Computed values

Ni₂PtF₈, (001) film, thickness t ≈ 8 Å (ordered-cell indices), Br substitution at the outermost F sites by r2SCAN -> conduction band minimum below the vacuum level 4.87 eV
ZrSSe (Pmn2₁), sheet, 2 ML by r2SCAN+D3(BJ) -> conduction band minimum below the vacuum level 5.19 eV
Tl₂Pd₃Se₄ (Fmmm), (110)-oriented surface, 10.8-Å-thick slab by HSEsol -> conduction band minimum below the vacuum level 4.68 eV
InAl₃BAs₅ (R3m), (112̄0)-oriented surface, 5.9-Å-thick slab by HSE06 -> conduction band minimum below the vacuum level 4.41 eV
In3Al2P4As (C2), (100) surface, 13.6 Å film by HSE06 -> conduction band minimum below the vacuum level 3.80 eV
InGa₄AsSb₄ (Cm), (010)-oriented surface, 6.5-Å-thick slab by HISS -> conduction band minimum below the vacuum level 4.48 eV
CsAgSnCl₆ (P312), (112̄0)-oriented surface, 13.6-Å-thick slab by HSE06 -> conduction band minimum below the vacuum level 4.37 eV
TlHF₂ (I4/mcm), (100)-oriented surface, 14.6-Å-thick slab by PBEsol -> conduction band minimum below the vacuum level 3.39 eV
beta-Be₃N₂, (101̄0)-oriented surface, 4.9-Å-thick slab by r2SCAN+D3(BJ)-ATM -> conduction band minimum below the vacuum level 1.94 eV
Ca₂PbBr₆, neutral Vac(Br) defect (next to 1 Ca and 2 Pb) in a sheet, 27-atom simulation cell by r2SCAN+rVV10 (remark: doubtful) -> conduction band minimum below the vacuum level 4.28 eV
CoC4N2H4Cl2 (Cmmm), sheet, 2 layers by HISS -> conduction band minimum below the vacuum level 3.70 eV
CsVSSe₂ (P1̄), (010)-oriented surface, 6.6-Å-thick slab by PBEsol -> conduction band minimum below the vacuum level 3.73 eV